{"compound": "Pa3Si", "space_group": "Pm-3m, cubic", "method": "r²SCAN", "Wulff-shape surface energy Σγ_hkl A_hkl/ΣA_hkl [J m-2]": 1.54, "equilibrium morphology flatness": 1, "equilibrium crystal shape (ECS) elongation": 1, "equilibrium morphology sphericity": 0.93, "formation energy E_f of 5 nm NPs [eV/atom]": -0.044}